Computed values

crystal & symmetry & system & functional & bulk modulus K [GPa] & measured \\
\hline
Ru$_2$IrCo$_3$Ni$_2$ & Pmmm, #47 & - & PET-OMat-S (machine-learned potential) & 213 & - \\
NiH3 & Pm-3m & - & DFT-r2SCAN & 195 & - \\
Ti$_3$Mo$_5$ & P4/mmm, #123 & in the Ti$_3$Co$_5$ lattice & PET-OMat-S (machine-learned potential) & 455 & - \\
La$_2$Cu$_2$S$_5$ & P4$_2$/m, #84 & - & DFT-PBEsol & 74 & - \\
HfWSeTe$_3$ & Pm, #6 & - & r²SCAN+rVV10 & 33 & - \\
CO$_2$ & R$\bar{3}$m, #166 & - & HSE06+D3 & 6 & CO2 (I, Pa-3): bulk modulus = 6 GPa (high-pressure phase, zero-pressure value) \\
Ca2BiI & R-3m & on the lattice of Sr2BiI & DFT-r2SCAN & 14 & - \\
Ti6NiPt & Pm-3 & - & PET-OMat-S (machine-learned potential) & 140 & - \\
Nb$_2$ZnAl$_3$ & R$\bar{3}$m, #166 & - & MACE-MPA-0 (machine-learned potential) & 156 & - \\
CuRuAl12 & R-3 & - & MACE-MPA-0 (machine-learned potential) & 103 & - \\
V$_2$Ni$_3$Zn & P4/mmm, #123 & - & PET-OMat-S (machine-learned potential) & 173 & - \\
ordered Li$_3$As$_{0.5}$Sb$_{0.5}$ & P$\bar{6}$m2, #187 & - & DFT-PBEsol & 32 & - \\